Simulation summary

- Mo2Pt3Ni (space group P-6m2): DFT (r2SCAN) Hill shear modulus 66.82 GPa, E_VRH 184.9 GPa, c11 338.4 GPa, c12 268.7 GPa, c13 177.8 GPa, c33 457.2 GPa
- CsRb3H4Se4 (space group P1): DFT (r2SCAN) d_max from Rb to its first coordination shell 3.885 Å